DFT results

Calculations on a neutral C interstitial in LaCoBC (P4/nmm) (32-atom cell) with r2SCAN yield a DOS near E<sub>F</sub> (about ±0.4 eV) of 0.561 states/eV per atom, a spin polarization near E<sub>F</sub> of -54.79 %, a total magnetic moment per cell of 6.167 μ_B and a maximum spin magnetic moment on a single atom of 0.996 μ_B. With rMS-RPBEl, we obtain for GaCr<sub>2</sub>C MAX phase a DOS near E<sub>F</sub> (about ±0.4 eV) of 0.780 states/eV per atom. With HSE03, we obtain for 2H-TaSe<sub>2</sub> a DOS near E<sub>F</sub> (about ±0.4 eV) of 0.574 states/eV per atom. Calculations on Zr substituting for Nb (site 2 of 4) in TiTaNb6 (Amm2) (1 in 24) with r2SCAN yield a DOS near E<sub>F</sub> (about ±0.4 eV) of 1.384 states/eV per atom.